Computed values

bare α-Al2O3(0001), surface Al atom (bonded to 3 O, and to O of the adsorbate; 0.3 Å above the adsorbate-free surface's top heavy atom) beside intact adsorbed SiMe3(OMe), coverage 0.73 per nm² | r²SCAN ΔSCF on r²SCAN+rVV10 geometries (remark: its lab check passed, but had no case like this; at best metastable, as a reacted form is lower) | Al 2p3/2 CLS relative to the substrate component -0.25 eV | initial-state component of the Al 2p3/2 binding energy shift with respect to the substrate line -0.63 eV | Al 2p3/2 final-state shift vs. the substrate line 0.38 eV